Computed values

compound & space group & system & method & remark & mean electron mass [m_e] \\
\hline
orthorhombic Ba2Bi2Pb & #36 & - & mTASK & - & 0.46 \\
tetragonal CsH8Pd2Rb3 & #81 & 2 GPa & r²SCAN & - & 1.00 \\
orthorhombic C2N2Te3 & #62 & - & PBEsol+D3(BJ) & - & 0.60 \\
triclinic As3Be2GePSn & #1 & 1 GPa & GLLB-SC & - & 0.33 \\
Ag2AlH5 & P4/mmm & - & HSE & - & 0.47 \\
Ge6SnSi3C6 & Pm & - & GGA-PBEsol & doubtful: the gap is so narrow that the bands may be inverted & 0.71 \\
tetragonal LuNbO4 & #141 & - & r²SCAN & - & 1.03 \\
La2Se2HF & P-6m2 & - & r²SCAN & - & 0.44 \\